formula	symmetry	case	method	remark	defect formation energy [eV]
beta-InSe	-	neutral antisite indium on the selenium sublattice (InSe), 32-site supercell, μ_In at the In-rich limit	MACE-MPA-0+D3(BJ) (machine-learned potential)	-	1.12
TaMoS4	P-6m2	neutral Mo vacancy, 24-atom cell, from the pure elements	PBE+D3(BJ)	-	6.85
SnGe₂Sb₆S₃Te₉	Cm	neutral tin interstitial (Snᵢ), relative to the pure elements, supercell of 42 atoms	rVV10	doubtful	1.41
ordered W₀.₂₅Mo₀.₇₅Se₂	P6̄m2	neutral antisite selenium on the molybdenum sublattice (SeMo) (site 2 of 2), relative to the pure elements, supercell of 36 atoms	PBE+D3(BJ)	-	4.88
Hf3Nb2CN4	R-3m	neutral Nb-on-Hf antisite (site 2 of 2), 40-atom cell, from the pure elements	PBEsol	-	1.32
tetragonal BiOBr	P4/nmm	neutral hydrogen at an interstitial site (Hᵢ), relative to the pure elements, supercell of 24 atoms	r²SCAN+D4	doubtful: it includes the strain energy of another functional's geometry	1.90
Ge7Si3	Cm	neutral Ge vacancy (site 7 of 7), 30-atom cell, Ge-rich	LDA	doubtful: it includes the strain energy of another functional's geometry	2.66
PtPdSi	P31m	neutral Pd vacancy, 27-atom cell, from the pure elements	BLYP	doubtful: it includes the strain energy of another functional's geometry	0.18
ordered W₀.₇₅Mo₀.₂₅Se₁.₂₅Te₀.₇₅	P3m1	neutral antisite tellurium on the tungsten sublattice (TeW) (site 2 of 3), relative to the pure elements, supercell of 36 atoms	LDA	doubtful: it includes the strain energy of another functional's geometry	3.13
NbSiC₂	P3m1	neutral antisite carbon on the silicon sublattice (CSi), relative to the pure elements, supercell of 36 atoms	PBEsol	-	3.96
barium copper mercury sulfide (Ba₂CuHgS₄)	P4/mmm	neutral vacant copper site (VCu), relative to the pure elements, supercell of 32 atoms	SevenNet-l3i5 (machine-learned potential)	-	0.54
stannite Cu₂CdSnSe₄	-	neutral vacant selenium site (VSe), relative to the pure elements, supercell of 32 atoms	PBEsol	-	1.65
InGa2N3	Cm	neutral Ga vacancy (site 1 of 4), 24-atom cell, from the pure elements	r2SCAN	doubtful: it includes the strain energy of another functional's geometry	7.47
tau-boride Ti₃Co₂₀B₆	-	neutral antisite boron on the cobalt sublattice (BCo) (14-fold site), relative to the pure elements, supercell of 29 atoms	MACE-MPA-0 (machine-learned potential)	-	1.17
niobium tungsten sulfide (NbWS₄)	P6̄m2	neutral tungsten interstitial (Wᵢ), relative to the pure elements, supercell of 24 atoms	optB88-vdW	doubtful: it includes the strain energy of another functional's geometry	2.27
TaMoN2	P3m1	neutral Mo vacancy (site 2 of 2), 32-atom cell, from the pure elements	PBEsol	doubtful: it includes the strain energy of another functional's geometry	1.33